Computed values

(0001)-oriented dhcp Al surface, 7.1 Å film; SCAN; calculated bandgap energy 0.00 eV; vs expt.: bulk Al (Fm-3m): band gap 0 eV (a metal, no gap)